{"formula": "a shorted capacitor of polar (Pca21) Hf0.5Zr0.5O2 (001) between N-ended TiN(111) electrodes", "case": "8 cation planes thick, ordered alloy, rock-salt TiN strained to fit the film, abrupt single-domain model, polarization counted from cubic fluorite, with 1/2 O added and 1/2 H added for each outermost cation at its top interface, polarized toward the top interface", "xc": "TASK on r2SCAN+rVV10 geometries", "remark": "not checked against measurements; an electrode reconstructed; an electrode reconstructed in the reference capacitor", "change in the top electron barrier on going from the stoichiometric to the off-stoichiometric interface [eV]": -1.96}
{"formula": "a shorted capacitor of polar (Pca21) Hf0.5Zr0.5O2 (001) between O-ended RuO2(100) electrodes", "case": "8 cation planes thick, ordered alloy, rutile RuO2 strained to fit the film, abrupt single-domain model, polarization counted from cubic fluorite, with 1/2 O removed and 1/2 N added for each outermost cation at its top interface, polarized away from the top interface", "xc": "RPBE on r2SCAN+rVV10 geometries", "remark": "not checked against measurements; an electrode reconstructed; sensitive to spin; sensitive to spin in the reference capacitor; the reference film became distorted at an interface", "change in the top electron barrier on going from the stoichiometric to the off-stoichiometric interface [eV]": -0.72}
{"formula": "short-circuited Ru(0001)/Pca2_1-ZrO2(111)/Ru(0001) heterostructure", "case": "6 cation planes thick, hcp Ru strained to fit the film, abrupt single-domain model, polarization counted from cubic fluorite, with 1/2 O added for each outermost cation at its top interface, polarized away from the top interface", "xc": "PBEsol on r2SCAN+rVV10 geometries", "remark": "not checked against measurements", "change in the top electron barrier on going from the stoichiometric to the off-stoichiometric interface [eV]": 0.42}